Calculated properties

When a free-standing (001) slab of polar orthorhombic (Pca21) HfO2 with 6 cation layers (polar axis [001], 1×2 slab with 2 OH⁻ added to the positively poled face and 2 H⁺ to the negatively poled face, 2 Hf replaced by Dy and 1 O removed per 52 Å² cell, Dy in the outermost cation layer of the positively poled face) is calculated with LDA on r²SCAN+rVV10 geometries (remark: not checked against measurements; includes a lasting rearrangement of the host; sensitive to the arrangement of H), the vacuum-level offset of the doped film minus that of the undoped film (positively polarized surface relative to negatively polarized surface) is 0.03 eV.
When a free-standing (001) slab of polar orthorhombic (Pca21) HfO2 with 6 cation layers (polar axis c, 1×2 cell, with 2 × (OH⁻ added on the positive face and H⁺ added on the negative face), doped with 1 Nb for Hf and 1 N for O per 52 Å² cell, dopants in the middle layers) is calculated with PBEsol on r²SCAN+rVV10 geometries (remark: not checked against measurements; sensitive to the arrangement of H; its sign can depend on which middle layer the dopants took), the vacuum-level offset of the doped film minus that of the undoped film (positively polarized surface relative to negatively polarized surface) is 0.13 eV.
When a free-standing (001) slab of polar orthorhombic (Pca21) ZrO2 with 6 cation layers (c-axis polarization, 1×2 cell (53 Å²) containing 1 O vacancy and 1 Sr in place of Zr, the dopants in the outermost cation plane on the P− side, with 2 OH⁻ adsorbed on P+ and 2 H⁺ on P−) is calculated with PBEsol on r²SCAN+rVV10 geometries (remark: not checked against measurements; sensitive to the arrangement of H), the vacuum-level offset of the doped film minus that of the undoped film (positively polarized surface relative to negatively polarized surface) is -0.73 eV.
When a free-standing (001) slab of polar orthorhombic (Pca21) Hf0.5Zr0.5O2 with 6 cation layers (polar axis c, Hf and Zr in alternate planes, 1×2 cell, with 2 × (OH⁻ added on the positive face and H⁺ added on the negative face), doped with 2 La for Hf and 1 O vacancy per 53 Å² cell, dopants in the outermost cation layer at the polarization's negative face) is calculated with r²SCAN on r²SCAN+rVV10 geometries (remark: not checked against measurements; sensitive to the arrangement of H), the vacuum-level offset of the doped film minus that of the undoped film (positively polarized surface relative to negatively polarized surface) is 0.34 eV.